Crystal, System, Method, Minimum Ru–S distance between central atom and ligand [angstrom], Center-to-ligand d_max(Ru–S) [angstrom], Minimum S-Ru-S angle [°], Widest S–Ru–S angle [°]
gaseous RuS3⁻, "doublet, anion of: ruthenium trisulfide", ωB97X-D3(BJ), 2.057, 2.079, 116, 122